With PBE, we obtain for a (11-20) slab of titanium monoaluminide (TiAl) in P-6m2, #187 (d_slab = 8.6 Å) an electronic density of states near the Fermi level (within about 0.2 eV) of 0.925 states/eV per atom.